LaBi7In8O24 [P1]; r²SCANh; atomic volume: 14 A^3/atom
Sr<sub>2</sub>Au<sub>3</sub>As [Imm2]; r²SCAN; atomic volume: 25 A^3/atom